Computed values

- Ba6IrO2 (space group C2/m), gap: HSE06, wavelength: 365, period: 100, width: 30, height: 150: r²SCAN, with independent particles optical constant n of the film at a wavelength of 365 nm 1.85, film extinction coefficient at 365 nm 1.55